Computed values

Formula & Symmetry & Case & Theory & Result \\
\hline
ZnInGaO₄ & R3m & Er_Ga center, ordered structure, neutral charge state & r²SCAN & d(Er–O) for the 3 closest O atoms 2.10 Å; stretching force constant between erbium and each of its 3 nearest oxygen atoms 11.0 eV/Å²; interatomic distance r(Er–O) to the 4th closest O atom 2.16 Å; Er–O stretching force constant for the 4th nearest O atom 6.5 eV/Å²; interatomic distance r(Er–O) to the 5th closest O atom 2.18 Å; Er–O stretching force constant for the 5th nearest O atom 6.3 eV/Å² \\
c-In$_{2}$O$_{3}$ & - & Er at the In position, In position of site symmetry C2, charge state 0 & PBEsol & d(Er–O) for the 2 closest O atoms 2.18 Å; stretching force constant between erbium and each of its 2 nearest oxygen atoms 5.7 eV/Å²; Er–O distance (3rd to 4th nearest O atoms) 2.22 Å; spring constant for stretching between erbium and the 3rd to 4th closest oxygen atoms 5.0 eV/Å²; distance from Er to each of its 5th through 6th closest O neighbors 2.28 Å; Er–O stretching force constant for the 5th to 6th nearest O atoms 3.4 eV/Å² \\
monoclinic Ga₂O₃ & - & Er_Ga center, oct. Ga site, charge state 0 & HSE06 & d(Er–O) for the 3 closest O atoms 2.13 Å; stretching force constant between erbium and each of its 3 nearest oxygen atoms 8.9 eV/Å²; interatomic distance r(Er–O) to the 4th closest O atom 2.23 Å; Er–O stretching force constant for the 4th nearest O atom 4.9 eV/Å²; distance from Er to each of its 5th through 6th closest O neighbors 2.26 Å; Er–O stretching force constant for the 5th to 6th nearest O atoms 3.8 eV/Å² \\